Computed values

Crystal, Method, Result
L21 Co2FeAl(100)/cubic CaS(100), r²SCAN+rVV10, shortest interatomic distance across the interface 2.49 angstrom; interface dipole 1.51 eV
hexagonal MnSb(10-10)/orthorhombic SrZrO3(001), r²SCAN+rVV10, shortest interatomic distance across the interface 1.98 angstrom; interface dipole 1.48 eV
P21/m MoTe2(001) on R-3m B6As(01-12), r²SCAN+rVV10, shortest interatomic distance across the interface 2.29 angstrom; interface dipole 0.50 eV
orthorhombic HfSi2(021)/triclinic In4Sn3O12(001), r²SCAN+rVV10, shortest interatomic distance across the interface 1.66 angstrom; interface dipole -0.27 eV
δ-NbN(100)/monoclinic B4C(010), r²SCAN+rVV10, shortest interatomic distance across the interface 1.55 angstrom; interface dipole -1.58 eV
tetragonal Sn(101)/cubic Dy2O3(110), r²SCAN+rVV10, shortest interatomic distance across the interface 2.16 angstrom; interface dipole 1.93 eV
hexagonal Ti(0001)/trigonal Mg4Ta2O9(0001), r²SCAN+rVV10, shortest interatomic distance across the interface 2.03 angstrom; interface dipole 3.75 eV
Cmce Ga(001) on P63/m Sr3GaN3(0001), r²SCAN+rVV10, shortest interatomic distance across the interface 2.05 angstrom; interface dipole 2.03 eV
Fm-3m TaN(100) on F-43m AlSb(100), r²SCAN+rVV10, shortest interatomic distance across the interface 2.01 angstrom; interface dipole -1.74 eV
I4/mcm W5Si3(110) on Fm-3m SrCl2(110), r²SCAN+rVV10, shortest interatomic distance across the interface 2.61 angstrom; interface dipole 1.88 eV
C49 ZrSi2(010)/orthorhombic Gd3NbO7(010), r²SCAN+rVV10, shortest interatomic distance across the interface 1.62 angstrom; interface dipole 0.92 eV
C2/m CoGe(100) on I23 Bi12GeO20(110), r²SCAN+rVV10, shortest interatomic distance across the interface 1.87 angstrom; interface dipole 0.77 eV
Pnma PtSi(100) on Pnma MoO3(100), r²SCAN+rVV10, shortest interatomic distance across the interface 1.60 angstrom; interface dipole -1.47 eV
Fm-3m ThP(100) on P4/nmm BaHBr(001), r²SCAN+rVV10, shortest interatomic distance across the interface 3.41 angstrom; interface dipole -0.04 eV
CsCl-type TbZn(110)/orthorhombic SnS(100), r²SCAN+rVV10, shortest interatomic distance across the interface 2.53 angstrom; interface dipole 0.00 eV
hexagonal Mo2GaC(0001)/monoclinic La2Si2O7(001), r²SCAN+rVV10, shortest interatomic distance across the interface 2.07 angstrom; interface dipole 1.41 eV
fluorite-type NiSi2(110)/cubic GaSb(110), r²SCAN+rVV10, shortest interatomic distance across the interface 2.45 angstrom; interface dipole 0.27 eV
I4/mcm Hf2Si(101) on P-3m1 SrMg2Sb2(0001), r²SCAN+rVV10, shortest interatomic distance across the interface 2.61 angstrom; interface dipole 0.22 eV
cubic C(100)/orthorhombic Sr3Sn2O7(100), r²SCAN+rVV10, shortest interatomic distance across the interface 1.25 angstrom
tetragonal Ni3P(110)/tetragonal InGaSb2(100) [zincblende (110)], r²SCAN+rVV10, shortest interatomic distance across the interface 2.43 angstrom; interface dipole 0.46 eV
hexagonal AuSn(0001)/orthorhombic Si2N2O(100), r²SCAN+rVV10, shortest interatomic distance across the interface 2.10 angstrom
cubic GaP(111)B/cubic C(111), r²SCAN+rVV10, shortest interatomic distance across the interface 1.86 angstrom
P63/m Nb3Se4(10-10) on Fm-3m Li2Se(110), r²SCAN+rVV10, shortest interatomic distance across the interface 2.53 angstrom; interface dipole 0.02 eV
tetragonal V5Si3(101)/tetragonal Sr3SiO5(110), r²SCAN+rVV10, shortest interatomic distance across the interface 1.83 angstrom; interface dipole 2.67 eV